Simulation summary

Task: estimate the MACE-MPA-0 (machine-learned potential) result for TmLa in P-6m2 (+2.25% shear deformation between [1-100] and [11-20]).
Answer: strain energy per atom 0.658 meV atom⁻¹ and shearing stress (τ) 0.278 GPa

Q: What does vdW-DF-cx give for β-titanium?
A: The density of states within about 0.2 eV of the Fermi energy is 2.189 states/eV per atom, the average electron speed at the Fermi level is 3.084 10⁵ m/s, the elastic stiffness constant C11 is 106.8 GPa, the elastic stiffness constant C12 is 122.1 GPa and the elastic stiffness constant C44 is 44.94 GPa.

Q: What does PBE give for pyrite-type CdSe2 in Pa-3 (+2% (001) biaxial strain)?
A: The computed E_g (direct) is 0.889 eV.

Task: estimate the LDA result for Sn2HfSiO8 in Cmm2 (remark: doubtful: it includes the strain energy of another functional's geometry).
Answer: formation energy per atom -2.72 eV/atom

Q: What does PBEsol give for YCo4B in P6/mmm?
A: The computed energy band gap is 0.00 eV.

Task: estimate the LDA result for CuZnO2 in P-4m2 ((001) in-plane biaxial strain of +3%, no out-of-plane cell relaxation).
Answer: ⟨d_NN⟩ 1.961 Å, shortest O nearest-neighbour distance 1.935 Å and maximum distance from O to its first-shell neighbors 1.991 Å

Q: What does PBE+D3(BJ) give for thortveitite-type indium disilicate (+0.75% (100) biaxial strain)?
A: The strain energy per atom is 0.881 meV atom⁻¹ and the mean in-plane stress σ_∥ (positive = tensile) is 1.510 GPa.

Q: What does rev-vdW-DF2 give for molybdite (molybdenum trioxide) (+5.4% shear deformation between [010] and [100])?
A: The ⟨d_NN⟩ is 1.765 Å, the shortest Mo nearest-neighbour distance is 1.684 Å and the maximum distance from Mo to its first-shell neighbors is 1.967 Å.

Task: estimate the CHGNet 0.3.0 (machine-learned potential) result for Mg3Cd in Pm-3m (uniaxial strain ∥ [001]: +1.6%).
Answer: strain energy per atom 0.240 meV atom⁻¹ and uniaxial tensile stress (negative in compression) 0.236 GPa

Q: What does PBEsol give for CdZnSeTe in Pmm2?
A: The average volume per atom is 27.8 Å³ per atom.

Q: What does EAM (force field) give for TaW in P2/m (uniaxial strain ∥ [100]: +1%)?
A: The strain energy per atom is 1.578 meV atom⁻¹ and the uniaxial tensile stress (negative in compression) is 2.982 GPa.

Task: estimate the PBEsol+U result for chromium(II) fluoride in P2_1/c (uniaxial strain ∥ [100]: +2.25%).
Answer: hole eff. mass (directional harmonic avg.) 3.383 m₀ and largest on-site spin moment 3.860 Bohr magnetons
In experiments on unstrained CrF2 (distorted rutile, P21/c), the ordered moment is 3.96 μB (for Cr).